The (101) face of monoclinic Ti3Ru6AlSi2 in C2/m was studied in r2SCAN meta-GGA, where its specific surface energy equals 2.63 J/m^2.
Within r2SCAN+rVV10, the (10-1) face of monoclinic LiSr3AlSb2Se2 in P2_1/c is found to have a specific surface energy of 0.66 J/m^2.
The (20-23) surface of Zr4W3Mo3Re2 in P-6m2 was studied in r2SCAN meta-GGA, where its specific surface energy equals 3.06 J/m^2.
Within r2SCAN meta-GGA, the (001) face of tetragonal Ta2NbRe2 in I4/mmm is found to have a specific surface energy of 3.56 J/m^2.
The (211) face of cubic BaLa2O4 in Fd-3m was studied in r2SCAN+rVV10 (remark: may be polar), where its specific surface energy equals 1.07 J/m^2.
Within r2SCAN meta-GGA, the (110) surface of CsRbF2 in Pnma is found to have a specific surface energy of 0.26 J/m^2.
The (201) surface of Ca24Mg7AuO32 in C2/m was studied in r2SCAN meta-GGA, where its specific surface energy equals 0.73 J/m^2.
The (101) surface of Ba2Al8S13 in Pm (another cut) was studied in r2SCAN meta-GGA (remark: perhaps lowered by a distortion), where its specific surface energy equals 0.54 J/m^2.
Within r2SCAN+rVV10, the (201) face of orthorhombic osmium digermanide (OsGe2) in Cmce is found to have a specific surface energy of 1.72 J/m^2.
The (031) surface of Cu3SeI2 in Imm2 was studied in r2SCAN meta-GGA, where its specific surface energy equals 0.18 J/m^2.
Within r2SCAN+rVV10, the (010) face of monoclinic CsRb(SH)(SeH) in Pm (remark: perhaps lowered by a distortion) is found to have a specific surface energy of 0.20 J/m^2.
Within r2SCAN meta-GGA, the (102) face of tetragonal ordered Mg0.5Hg0.5S in I-42d is found to have a specific surface energy of 0.45 J/m^2.
Within r2SCAN meta-GGA, the (11-21) face of hexagonal Fe6Ga2B in P-62m is found to have a specific surface energy of 2.05 J/m^2.
Within r2SCAN meta-GGA, the (331) face of cubic boron nitride (remark: may be polar) is found to have a specific surface energy of 4.00 J/m^2.
Within r2SCAN meta-GGA, the (10-11) face of hexagonal TaVN2 in P-6m2 is found to have a specific surface energy of 2.91 J/m^2.
The (001) face of tetragonal Ta3Au in P4mm was studied in r2SCAN meta-GGA, where its specific surface energy equals 1.73 J/m^2.
Within r2SCAN+rVV10, the (01-13) face of trigonal SrPbTe2 in P-3m1 is found to have a specific surface energy of 0.42 J/m^2.
Within r2SCAN meta-GGA, the (001) face of LiInSiO4 olivine is found to have a specific surface energy of 1.16 J/m^2.
The (3-2-12) face of rhombohedral Zr3Ir4 in R-3 was studied in r2SCAN meta-GGA, where its specific surface energy equals 1.97 J/m^2.
Within r2SCAN meta-GGA, the (310) face of monoclinic Cu2Nb8O21 in C2/m is found to have a specific surface energy of 0.96 J/m^2.
Within r2SCAN meta-GGA, the (010) surface of YSc2Ge6SbTe12 in C2/m is found to have a specific surface energy of 0.28 J/m^2.
The (101) face of tetragonal Ce2BiO6 in I4/mmm was studied in r2SCAN+rVV10, where its specific surface energy equals 1.12 J/m^2.
Within r2SCAN meta-GGA, the (010) face of orthorhombic AlVSiO5 in Pnma is found to have a specific surface energy of 0.86 J/m^2.
Within r2SCAN meta-GGA, the (10-12) face of hexagonal ZrTaC2 in P6_3/mmc is found to have a specific surface energy of 2.35 J/m^2.